Simulation summary

When O5PRh (C2/c) is calculated with r2SCAN, the ρλ figure of merit along the worst transport axis is 85.4 ×10⁻¹⁶ Ω m² and the transport spin polarization is -31 %.
We ran r2SCAN+U on CaNi2O4 (Pnma) and found that its N(EF) is 0.28 per eV per atom.
We ran r2SCAN on Al4Cu15Ge (P4/mmm) and found that its formation energy from the elements is -0.1 eV per atom.
When BaO11Ta4 (R32) is calculated with HSE06, the calculated band gap Eg is 4.8 eV.
When CrCo2Ir (Ama2) is calculated with r2SCAN, the formation energy from the elements is 0.0 eV per atom.
We ran r2SCAN on Li3WRh4 (I4/mmm) and found that its absorption cross section per unit volume of a small sphere in water from 400 to 700 nm is 11 μm²/μm³ and its absorption cross section per unit volume of a small sphere in water from 700 to 1350 nm is 3.7 μm²/μm³.
We ran r2SCAN on ZrPdGa2 (Cmcm) and found that its shortest Ga–Ga bond length is 2.54 Å, its first-neighbor distance r(Pd–Ga) is 2.54 Å and its first-neighbor distance r(Zr–Pd) is 2.85 Å.
When Y2AsSe (P4/mmm) is calculated with r2SCAN, the bulk elastic modulus is 84 GPa.